Simulation summary

| compound | system | functional | remark | reactant adsorption energy (negative if bound) [eV] | ΔE (separated reactants → separated products) [eV] | E(separated products) − E(separated reactants) at the best site found [eV] | ΔE (separated reactants → adsorbed products) [eV] |
|---|---|---|---|---|---|---|---|
| (101)-oriented α-cristobalite SiO2 with 4.9 single surface silanol groups per square nanometer | etch step (*NH)SiF3 + H2O(g) → *NH2 + SiF3(OH)(g) (H2O breaking the last Si-N back bond), 1.63 nm² supercell | r2SCAN+rVV10 | not checked against measurements; the reference surface relaxed to a lower form | -0.66 | 0.01 | -0.20 | -1.02 |